Calculated properties

formula & symmetry & system & theory & remark & result \\
\hline
CdZn2S3 & P3m1 & neutral S vacancy (site 6 of 6), 36-atom cell & DFT-PBE & - & avg. 1NN radial relaxation around the defect (+ outward, − inward) -0.076 Å; maximum displacement of a host atom from its unrelaxed position 0.815 Å \\
ordered Ga$_{0.5}$In$_{0.5}$N & P3m1 & Pb$_{\mathrm{In}}$, 1 in 9 & DFT (LDA) & - & substitution energy 2.30 eV \\
PtNiGa$_{2}$(110) slab & P4/mmm & 8.5 Å film & DFT-PBE & - & WF 4.72 eV \\
HfTiO4 & P21/m & (010) surface, 7.7 Å film & DFT-PBEsol & - & surface energy 0.55 J m-2 \\
Ti$_{2}$CoNi$_{3}$Si$_{6}$ & Amm2 & Va$_{\mathrm{Ni}}$ (q = 0) (site 1 of 2), 24-atom cell & DFT (LDA) & doubtful: the average over energy may be far from the value at the Fermi level itself, and can even change the other way & density of states N(E) averaged over approximately E$_{F}$ ± 0.4 eV 0.395 states/eV per atom \\
AuCu(11-20) slab & P-6m2 & 7.1 Å film & PBEsol+D3(BJ) & - & WF 4.53 eV \\
HfZrMoW3 & R3m & - & DFT-PBE & - & volume 18.5 Å^3/atom \\
Nb$_{5}$C$_{2}$N$_{3}$ & P-6m2 & Cl$_{\mathrm{C}}$, 1 in 8 & DFT-PBE & doubtful: it includes the strain energy of another functional's geometry & substitution energy 0.24 eV \\
MgCo$_{2}$(10-10) slab & P6$_{3}$/mmc & 4.1 Å film & DFT-PBEsol & - & average nearest-neighbor distance 2.411 Å; film thickness (nucleus to nucleus) 2.854 Å; shortest interatomic distance 2.207 Å \\
BiSbSeTe$_{2}$ & R3m & 2D sheet, 2 layers & PBEsol+D3 & doubtful & ionization potential (IP) 5.08 eV \\
NiGe & - & (001) film, about 9 Å thick, with Si for the outermost Ge & DFT-PBEsol & - & average nearest-neighbor distance 2.291 Å; distance between the outermost atomic planes 6.742 Å; minimum distance d$_{min}$ from a substitution site to any atom in the rest of the slab 2.217 Å \\
ordered InSe$_{0.5}$S$_{0.5}$(100) slab & Pmn2$_{1}$ & 8.1 Å film & DFT-PBEsol & - & theoretical E$_{g}$ 0.90 eV \\
ordered Zr$_{0.5}$Ti$_{0.5}$S$_{2}$ & P-3m1 & Va$_{\mathrm{Zr}}$ (q = 0), 24-atom cell, from the pure elements & optB86b-vdW & doubtful: it includes the strain energy of another functional's geometry & defect formation energy 8.69 eV \\
ordered Ta$_{0.25}$Nb$_{0.75}$Co$_{2}$ & R3m & - & DFT-PBE & - & density of states N(E) averaged over approximately E$_{F}$ ± 0.4 eV 1.475 states/eV per atom \\
sinoite (disilicon dinitride oxide) & - & Va$_{\mathrm{Si}}$ (q = 0), 30-atom cell & AM05 & - & net μ$_{spin}$ per cell 4 Bohr magnetons; largest local spin magnetic moment μ$_{spin}$ 0.873 Bohr magnetons \\
PtCuAl4 & R-3m & (11-20) surface, 4.1 Å film & DFT-PBE & - & WF 4.31 eV \\